Formula; Symmetry; System; Method; Remark; Net spin moment of the cell [μB]; Largest spin moment on one atom [μB]
Bi3Te2Se; P3m1; chlorine dopant on a selenium site (site 1 of 2), 1 in 6; LDA; doubtful; 0.000; 0.000
Zn2GaAl3O8; Cm; neutral missing aluminum atom (site 2 of 3), 28-atom cell; vdW-DF2; doubtful: the moment doesn't fit the electron count, so bands are partly filled on this k-mesh; 2.771; 0.465
TiSiN2O; Cc; chlorine dopant on an oxygen site, 25% Cl; PBEsol; -; 1; 0.316
Zn2HfSnO6; R3; neutral missing hafnium atom, 40-atom cell; PBE; -; 4; 0.388
2H-SiC; P6_3mc; indium dopant on a silicon site, 1 in 18; PBE0; doubtful; 0.491; 0.061
Tl2O; -; neutral missing oxygen atom in a sheet, 36-atom cell; PBEsol; doubtful: the moment doesn't fit the electron count, so bands are partly filled on this k-mesh; 1; 0.026
GaAl3O6; R3; lead dopant on a gallium site, 1 in 4; r2SCAN; -; 1; 0.276
K2BrCl; P4/mmm; neutral Li interstitial, 32-atom cell; WC; doubtful: the moment doesn't fit the electron count, so bands are partly filled on this k-mesh; 0.750; 0.040
MgGeN2; R3m; carbon dopant on a nitrogen site (next to 3 Ge and 1 Mg), 1 in 14; PBEsol; doubtful: the moment doesn't fit the electron count, so bands are partly filled on this k-mesh; 0.897; 0.101
Al3B5N8; Cm; germanium dopant on an aluminum site (site 1 of 3), 1 in 6; PBEsol; -; 0.934; 0.168
Mg2GeSiN4; Pc; gallium dopant on a silicon site, 1 in 4; PBE; -; 0.937; 0.125
hexagonal CdS; -; neutral missing cadmium atom, 36-atom cell; LDA; doubtful: the moment doesn't fit the electron count, so bands are partly filled on this k-mesh; 1.238; 0.255